When the Σ3 (441)/(225)[1-10] asymmetric tilt grain boundary in fcc Al is calculated with GGA-PBEsol (remark: the same calculation in r2SCAN missed its lab check), the γGB is 0.234 J m⁻².
When a free-standing (100) film of 12 cation layers cut from monoclinic (P21/c) Hf0.5Zr0.5O2 (Hf and Zr in alternate planes, bare) is calculated with r²SCAN+rVV10 (remark: not checked against measurements), the specific surface energy (mean of both faces) is 2.06 J m⁻², the E − E(bulk monoclinic P21/c) is 294.5 meV per cation and the magnitude of the vacuum-level offset between the two faces is 0.00 eV.
We ran rev-vdW-DF2//r²SCAN+rVV10 on H2S adsorbed on hydroxylated hexagonal La2O3(0001), with 10.0 OH per nm² (coverage 0.83 per nm², reacted: split into SH (on La) and H (on O), 1 S-H bond opened) (remark: not checked against measurements; one of several forms of this termination; the surface is metastable, as it has a lower form; other products may be lower) and found that its ΔE_ads, reactive, from the gas phase (exothermic < 0) is -1.14 eV.
When single Pd adatom on a free-standing pristine 1H-MoS₂ monolayer (at the transition state for crossing the sheet) is calculated with r²SCAN+rVV10 (remark: the top is a crossing of two electronic states), the E_def of the sheet is 7.19 eV.
We ran harmonic transition-state theory on optB88-vdW//rev-vdW-DF2 on the reaction CHCHCHCHCCC* → CCHCHCHCCC* + H* on Mo(110) (remark: the same calculation in rev-vdW-DF2 missed its lab check on barriers) and found that its log10(kf/s⁻¹) at 200 °C is 9.5, its log10(kf/s⁻¹) at 300 °C is 10.2, its log10(kf/s⁻¹) at 400 °C is 10.7 and its log10 of the reverse rate constant in s⁻¹ at 300 °C, per site at unit coverages is 5.4.
When pyrrole adsorbed on bare Ir(111) (intact molecule, surface coverage 0.98 nm^-2) is calculated with r²SCAN+rVV10 (remark: this method missed its lab check), the adsorbate binding energy Eb (more negative = stronger binding) is -2.09 eV.
We ran r²SCAN-D4//ωB97X-D3(BJ) on gaseous GeCl(NMe2) (name: chloro(dimethylamido)germanium) (remark: not checked against measurements) and found that its first vertical ionization energy is 8.78 eV, its first adiabatic ionization energy is 8.22 eV, its EA_vert is 0.22 eV, its adiabatic EA is 0.62 eV and its anion VDE is 1.47 eV.
When the reaction Si-CH3 + H2 → Si-H + CH4 of one molecule with one Si-CH3 bond in hydrogenated amorphous silicon carbide (SiC:H) with 42% H (modelled as Si40C44H60) (at one 1.88 Å bond picked as typical, with the attacked Si bonded to 4 C, and the leaving C to 3 H and 1 Si at angles of 109°, 112° and 113° to the bond) is calculated with PBE0-D3(BJ) on r²SCAN+rVV10 geometries (remark: the same calculation in r2SCAN+rVV10 missed its lab check on reaction energies; the glass is a bond-switching model), the reaction energy E_rxn (w.r.t. the isolated molecule and bare glass, by-product outgassed, negative if downhill) is -0.12 eV.